DFT results

Crystal & Space group & Case & Theory & Remark & Result \\
\hline
Mn2Co3PtNi2 & Cmmm & - & PET-OMat-S (machine-learned potential) & - & volume 11.9 Å³ per atom \\
triclinic tantalum tungsten titanium carbide Ta3WTi2C6 & No. 2 & neutral W-on-Ti antisite defect, relative to the pure elements, supercell of 24 atoms & r2SCAN & - & formation energy 2.53 eV \\
SrCaB4C4 & I422 & - & r²SCANh & - & volume 11.3 Å³ per atom \\
orthorhombic Rb3TaS2Se2 & No. 42 & - & MS0 & - & hole mass (harmonic mean over directions) 1.522 m_e \\
breyite (CaSiO3) & No. 2 & Na dopant on a Ca site (site 3 of 3), site fraction 1/6 & DSH & - & calculated widest gap near the Fermi level 4.437 eV; calculated gap between filled and empty levels 4.153 eV; net spin moment of the cell 1 μB; largest spin moment on one atom 0.597 μB \\
tetragonal tantalum vanadium tungsten silicide TaV2W2Si10 & No. 139 & Ge dopant on a Si site (next to 5 Si, 4 V and 1 W), dopant: Ge, 10% & rev-vdW-DF2 & - & density of states within about 0.4 eV of the Fermi level 0.285 states/eV per atom \\
(110)-oriented orthorhombic cesium rubidium telluride CsRbTe3 surface & No. 36 & 6.8 Å thick film & AM05 & doubtful: it includes the strain energy of another functional's geometry & surface energy 0.13 J/m² \\
Cs2SnZn2Te4 & C2/m & (010) surface, 6.7 Å film & r2SCAN & - & ionization potential 3.06 eV \\
orthorhombic lanthanum rhodium oxide La3RhO7 & No. 63 & - & BLYP & doubtful: it includes the strain energy of another functional's geometry & formation energy -2.81 eV per atom \\
tetragonal lithium palladium hydride LiPdH & No. 123 & neutral vacancy on the Li sublattice, relative to the pure elements, supercell of 48 atoms & SevenNet-0 (machine-learned potential) & - & formation energy 1.02 eV \\
monoclinic Pd3Ni7 intermetallic & No. 12 & (110) face, 10.4 Å thick film & MEAM (force field) & - & surface energy 1.85 J/m² \\
tetragonal MgAg2Cu intermetallic & No. 139 & (100) face, 10.0 Å thick film & HSE03 & doubtful & work function 3.93 eV \\
orthorhombic La2Rh2Au intermetallic & No. 65 & - & PBEsol & - & density of states within about 0.2 eV of the Fermi level 0.702 states/eV per atom; shear modulus (Hill average) 23.87 GPa; Young's modulus (Hill average) 65.83 GPa; Poisson's ratio (Hill average) 0.379; longitudinal speed of sound in a polycrystal 3.463 km/s; transverse speed of sound in a polycrystal 1.529 km/s \\
MgCd2Zn5O8 & Pm & - & r2SCAN & - & formation energy -1.67 eV per atom \\
orthorhombic WCrFe intermetallic & No. 74 & - & LDA & - & density of states within about 0.4 eV of the Fermi level 1.206 states/eV per atom \\
cubic TaZn7 intermetallic & No. 225 & In dopant on a Zn site (next to 12 Zn), site fraction 1/28 & r²SCAN+SOC & - & density of states within about 0.4 eV of the Fermi level 0.292 states/eV per atom \\